Formula	Case	Theory	Remark	Result
amorphous SiO₂ surface with an OH density of 4.1 nm⁻²	reaction O-H* + HfCl4 → O-HfCl3* + HCl at a full inhibitor layer of bis(dimethylamino)dimethylsilane (bound by SiMe2(NMe2)2 + H* → SiC4H12N* + C2H7N; 2.1 per nm²), less one molecule per cell,, surface cell area 1.45 nm², p = 10 Pa	transition-state theory on optB88-vdW//r²SCAN+rVV10	not checked against measurements; an unconfirmed saddle; one patch of a glass that a learned potential made; the reference layer relaxed to a lower form; the slab has a lower form; with estimated vibrations	log10 of the net rate per site in s⁻¹, ignoring competing reactions (150 °C) 4.1; log10 of the net rate per site in s⁻¹, ignoring competing reactions (250 °C) 3.7; log10 of the net rate per site in s⁻¹, ignoring competing reactions (350 °C) 3.0
amorphous Al₂O₃ surface with an OH density of 7.2 nm⁻²	reaction MoCl5 → MoCl4* + Cl* at a full inhibitor layer of iodoethane (bound by EtI + H* → C2H5* + HI; 4.5 per nm²), less one molecule per cell,, surface cell area 1.11 nm², p = 10 Pa	transition-state theory on HSE06-D3(BJ)//r²SCAN+rVV10	not checked against measurements; a higher saddle may lie on the way; a product has no bond to the surface, and might desorb; a surface atom is drawn up, over an unknown barrier; an unconfirmed saddle; one patch of a glass that a learned potential made; other bonds change too; the product can fall back, so it assumes a further step that takes 1 s; the slab has a lower form; with estimated vibrations	log10 of the net rate per site in s⁻¹, ignoring competing reactions (250 °C) 2.5; log10 of the net rate per site in s⁻¹, ignoring competing reactions (400 °C) 1.5; log10 of the net rate per site in s⁻¹, ignoring competing reactions (550 °C) -1.0
bare TiN(100)	reaction Mo(MeCp)(CO)2(NO) → O* + C8H7MoNO2* (Mo(MeCp)(CO)2(NO) = dicarbonyl(methylcyclopentadienyl)(nitrosyl)molybdenum) at a full inhibitor layer of acetic acid (bound by AcOH → C2H3O2* + ½ H2; 5.6 per nm²), 1.78 nm² cell, gas at 10 Pa	transition-state theory on optB88-vdW//r²SCAN+rVV10	not checked against measurements; from a constrained structure, not a true saddle; the final products' energy is unknown; the top may be a constrained point on the way into the layer; with estimated vibrations	log10 of the net rate per site in s⁻¹, ignoring competing reactions (150 °C) -40.8; log10 of the net rate per site in s⁻¹, ignoring competing reactions (250 °C) -33.7; log10 of the net rate per site in s⁻¹, ignoring competing reactions (350 °C) -28.9
amorphous Si₃N₄, surface groups: 4.3 NH₂/nm² + 4.3 NH/nm²	reaction NH2* + MeSH → SMe* + NH3 (MeSH = methanethiol), surface cell area 1.16 nm², p = 10 Pa	transition-state theory on optB88-vdW//r²SCAN+rVV10	r2SCAN+rVV10 missed its lab check on sticking probabilities; its edge-sharing tetrahedra may be unusually reactive; one patch of a glass that a learned potential made; the slab has a lower form	log10 of the net rate per site in s⁻¹, ignoring competing reactions (150 °C) -6.6; log10 of the net rate per site in s⁻¹, ignoring competing reactions (250 °C) -5.3; log10 of the net rate per site in s⁻¹, ignoring competing reactions (350 °C) -4.4; log10 of the net rate per site in s⁻¹, ignoring competing reactions (450 °C) -3.8
clean (111) facet of Cu	reaction Si(nPr)(OMe)3 → Si(nPr)(OMe)2* + OMe* (Si(nPr)(OMe)3 = trimethoxy(propyl)silane), surface cell area 1.48 nm², p = 10 Pa	transition-state theory on optB88-vdW//r²SCAN+rVV10	r2SCAN+rVV10 missed its lab check on sticking probabilities; the product can fall back, so it assumes a further step that takes 1 s	log10 of the net rate per site in s⁻¹, ignoring competing reactions (150 °C) -13.4; log10 of the net rate per site in s⁻¹, ignoring competing reactions (250 °C) -13.8; log10 of the net rate per site in s⁻¹, ignoring competing reactions (350 °C) -14.0; log10 of the net rate per site in s⁻¹, ignoring competing reactions (450 °C) -14.2
clean (110) facet of W	reaction [C6H4N3]H* + HfCl4 → [C6H4N3]HfCl3* + HCl at a full inhibitor layer of benzotriazole (bound by benzotriazole → C6H5N3*; 2.0 per nm²), surface cell area 1.48 nm², p = 10 Pa	transition-state theory on rev-vdW-DF2//r²SCAN+rVV10	not checked against measurements; an unconfirmed saddle; with estimated vibrations	log10 of the net rate per site in s⁻¹, ignoring competing reactions (150 °C) -4.8; log10 of the net rate per site in s⁻¹, ignoring competing reactions (250 °C) -4.1; log10 of the net rate per site in s⁻¹, ignoring competing reactions (350 °C) -3.7
clean (0001) facet of Ru	reaction Ru(chd)(CO)3 → Ru(chd)(CO)3* (between the inhibitors; Ru(chd)(CO)3 = tricarbonyl(1,3-cyclohexadiene)ruthenium) at a full inhibitor layer of bis(dimethylamino)dimethylsilane (bound by SiMe2(NMe2)2 → SiC6H17N2* + ½ H2; 1.9 per nm²), surface cell area 1.57 nm², p = 10 Pa	transition-state theory on optB88-vdW//r²SCAN+rVV10	not checked against measurements; from a constrained structure, not a true saddle; the inhibitors move aside, over an unknown barrier; the top may be a constrained point on the way into the layer; with estimated vibrations	log10 of the net rate per site in s⁻¹, ignoring competing reactions (150 °C) -5.6; log10 of the net rate per site in s⁻¹, ignoring competing reactions (250 °C) -4.9; log10 of the net rate per site in s⁻¹, ignoring competing reactions (350 °C) -4.6
amorphous HfO2 with 6.7 OH per nm²	reaction [I]* + Hf(NMe2)4 → NMe2* + [I]Hf(NMe2)3 (Hf(NMe2)4 = tetrakis(dimethylamido)hafnium) at a full inhibitor layer of iodoethane (bound by EtI → C2H5* + I*; 1.7 per nm²), 1.19 nm² cell, gas at 10 Pa	transition-state theory on optB88-vdW//r²SCAN+rVV10	not checked against measurements; crowded by its periodic images; from a constrained structure, not a true saddle; one patch of a glass that a learned potential made; other bonds change too; the adsorbed product is only the whole precursor, with a bridging ligand; the constraint may raise the top; with estimated vibrations	log10 of the net rate per site in s⁻¹, ignoring competing reactions (150 °C) -3.5; log10 of the net rate per site in s⁻¹, ignoring competing reactions (250 °C) -4.3; log10 of the net rate per site in s⁻¹, ignoring competing reactions (350 °C) -4.9